Calculated properties

* (Ba0.25Ca0.75)2CuO3 (space group Immm), random solid solution: r²SCAN mixing energy per atom (ΔE_mix) 50.1 meV atom⁻¹, mixing enthalpy interaction parameter 0.802 eV per shared site, net spin magnetization 0.00 Bohr magnetons per atom, volumetric mass density 4.89 g/cm³, excess volume over the linear Vegard interpolation between end members 1.0 %
* Nb2.25V0.75B4 (space group Immm), random solid solution: r²SCAN mixing energy per atom (ΔE_mix) 35.9 meV atom⁻¹, mixing enthalpy interaction parameter 0.447 eV per shared site, volumetric mass density 6.89 g/cm³, excess volume over the linear Vegard interpolation between end members 0.8 %
* Fe0.75Mn0.25Si (space group P213), random solid solution: r²SCAN mixing energy per atom (ΔE_mix) -4.6 meV atom⁻¹, mixing enthalpy interaction parameter -0.049 eV per shared site, net spin magnetization 0.65 Bohr magnetons per atom, volumetric mass density 6.24 g/cm³, excess volume over the linear Vegard interpolation between end members -0.4 %
* CaSn0.5Zr0.5O3 (space group Pnma), random solid solution: r²SCAN mixing energy per atom (ΔE_mix) -3.5 meV atom⁻¹, mixing enthalpy interaction parameter -0.069 eV per shared site, volumetric mass density 5.07 g/cm³, excess volume over the linear Vegard interpolation between end members 0.1 %
* Pb0.233La0.767Se (space group Fm-3m), random solid solution: r²SCAN+rVV10 mixing energy per atom (ΔE_mix) 50.5 meV atom⁻¹, mixing enthalpy interaction parameter 0.564 eV per shared site, volumetric mass density 6.81 g/cm³, excess volume over the linear Vegard interpolation between end members 0.8 %
* Ag0.492Rh0.508 (space group Fm-3m), random alloy: r²SCAN mixing energy per atom (ΔE_mix) 231.8 meV atom⁻¹, mixing enthalpy interaction parameter 0.927 eV per shared site, volumetric mass density 11.37 g/cm³, excess volume over the linear Vegard interpolation between end members -0.2 %
* Sc0.75Hf0.25CoGe (space group Pnma), random solid solution: r²SCAN mixing energy per atom (ΔE_mix) 2.3 meV atom⁻¹, mixing enthalpy interaction parameter 0.037 eV per shared site, net spin magnetization 0.10 Bohr magnetons per atom, volumetric mass density 7.59 g/cm³, excess volume over the linear Vegard interpolation between end members -0.1 %
* Ni0.5Zn0.5TiO3 (space group R-3), random solid solution: r²SCAN+U mixing energy per atom (ΔE_mix) 0.8 meV atom⁻¹, mixing enthalpy interaction parameter 0.015 eV per shared site, net spin magnetization 0.00 Bohr magnetons per atom, volumetric mass density 5.13 g/cm³, excess volume over the linear Vegard interpolation between end members 0.0 %